Calculated properties

With SevenNet-l3i5 (machine-learned potential), we obtain for HfO2 (hafnium(IV) oxide) (space group P42/nmc) an energy relative to the fluorite structure of -30.00 meV/atom. With DFT-PBE, we obtain for cotunnite-type ZrO2 (space group Pnma) an energy relative to the fluorite structure of 40.62 meV/atom.